Computed values

When a neutral Te atom on Si's site in clean Si(001)-2×1 covered by a two-atomic-layer Ge overlayer (lateral cell area of 2.36 nm²) is calculated with rev-vdW-DF2//r²SCAN+rVV10 (remark: r2SCAN+rVV10 missed its lab check; includes a rearrangement of the surface; may include the trapping of the dopant's carrier; the dopant has lost some of that site's bonds), the segregation energy from the ninth atomic layer to the fourth atomic layer (under a dimer row) (negative if favourable) is -0.95 eV.